Simulation summary

We ran HSE06 hybrid DFT on N in an interstitial position in 3C-silicon carbide (in the lowest form on its migration path) (remark: a rival form or path lies close; not checked against measurements) and found that its relaxation volume ΔV_rel of the 0 charge state is 11.4 Å³.
When Be at the Hf position in monoclinic hafnia (No. 14) (in its lowest form at each charge) is calculated with HSE06 hybrid DFT (remark: not checked against measurements), the relaxation volume in charge state -2 with the Fermi level at the valence band maximum is 3.9 Å³, the ΔV_rel (q = -2, EF = EC) is 3.8 Å³, the slope of defect formation energy vs. (001) biaxial tensile strain, charge state -2, Fermi level at VBM is -79 meV/% and the dE_f/dε (uniaxial stress ∥ [100], tensile ε > 0, q = -2, EF = E_VBM) is -113 meV/%.